Computed values

crystal, system, functional, remark, centre-of-mass height above the mid-plane of the sheet [angstrom], COM-to-defect-center distance projected onto the sheet plane [angstrom], acute inclination of the molecular axis to the sheet normal [deg], Bader charge of the molecule [e], "nearest N–C distance (N in the molecule, C in the sheet) [angstrom]", nitrogen-nitrogen bond length in the molecule [angstrom]
one N2 molecule on unsupported graphene containing a single-hexagon pore of six vacant sites, in the van der Waals well, r²SCAN+rVV10, the molecule can also react with the sheet, 2.39, 0.07, 89, -0.01, 3.37, 1.099